First-principles data

crystal & symmetry & system & theory & remark & ω$_{max}$(Γ) [cm⁻¹] \\
\hline
monoclinic magnesium metastannate & P2$_1$/m & -2.4% uniaxial strain along [010], other dimensions held & r²SCAN & without LO-TO splitting & 741 \\